First-principles data

chalcopyrite-type CuPN2
functional: QSGW
theoretical bandgap: 3.90 eV